Simulation summary

r2SCAN-L predicts that Pb substituting for Ga (site 2 of 2) in γ-GaSe (space group R3m) (1 in 14) (remark: doubtful: it includes the strain energy of another functional's geometry) has a ΔE_sub of 1.7 eV.

hybrid DFT (HSE06) gives Mo substituting for I (site 1 of 2) in RbAuI4O12 (space group C2) (1 in 8) (remark: doubtful: it includes the strain energy of another functional's geometry) a ΔE_sub of -5.7 eV.

r2SCAN+rVV10+SOC predicts that Mg substituting for Zr in c-Zr3N4 (space group I-43d) (1 in 12) (remark: doubtful) has a ΔE_sub of 4.7 eV.

SOGGA gives an O dopant on a N site (site 1 of 3) in WNb3CN3 (space group No. 156) (1-in-12 replacement) (remark: doubtful: it includes the strain energy of another functional's geometry) a ΔE_sub of -1.2 eV.

rev-vdW-DF2 gives N substituting for As (site 1 of 2) in Al8P3As2Sb3 (space group Cm) (1 in 4) (remark: doubtful: it includes the strain energy of another functional's geometry) a ΔE_sub of 0.2 eV.

DFT (PBEsol) predicts that a Cd dopant on an In site in rock salt indium(III) nitride (1-in-16 replacement) has a ΔE_sub of 1.4 eV.

PET-OMat-S (machine-learned potential) gives a Co dopant on a Be site in zinc blende beryllium telluride (1-in-16 replacement) a ΔE_sub of 1.4 eV.

SevenNet-0 (machine-learned potential) gives N substituting for O in CdGeTeO6 (space group P312) (1 in 18) a ΔE_sub of 4.6 eV.

rMS-RPBEl predicts that a Sn dopant on an Al site in tetragonal AlPt3 (space group No. 127) (1-in-8 replacement) (remark: doubtful: it includes the strain energy of another functional's geometry) has a ΔE_sub of 1.5 eV.

SCAN+rVV10 gives a Ga dopant on a Ge site in Cr3Ge (chromium germanide) (space group No. 223) (1-in-8 replacement) (remark: doubtful: it includes the strain energy of another functional's geometry) a ΔE_sub of 0.3 eV.

hybrid DFT (HSE06) gives a Ga dopant on a Cu site (site 2 of 2) in famatinite (Cu3SbS4) (1-in-12 replacement) (remark: doubtful: it includes the strain energy of another functional's geometry) a ΔE_sub of 0.5 eV.

PET-OMat-S (machine-learned potential) gives a Pt dopant on a Ge site in alpha-quartz germanium oxide (1-in-9 replacement) a ΔE_sub of 6.4 eV.

SCAN gives a Mo dopant on a vanadium site in AlB2-type vanadium diboride (1-in-8 replacement) (remark: doubtful: it includes the strain energy of another functional's geometry) a ΔE_sub of 1.5 eV.

vdW-DF2 gives a Ti dopant on a Sc site in Sc2BiSe (scandium bismuth selenide) (space group No. 166) (1-in-14 replacement) (remark: doubtful: it includes the strain energy of another functional's geometry) a ΔE_sub of 1.5 eV.

hybrid DFT (HSE06) predicts that a Pb dopant on a Sn site in intermetallic PtNi5Sn2 (space group No. 139) (1-in-8 replacement) (remark: doubtful: it includes the strain energy of another functional's geometry) has a ΔE_sub of 1.2 eV.

DFT (r2SCAN) predicts that a Ga dopant on a Sn site in intermetallic Rh3Sn (space group No. 139) (1-in-8 replacement) has a ΔE_sub of -0.3 eV.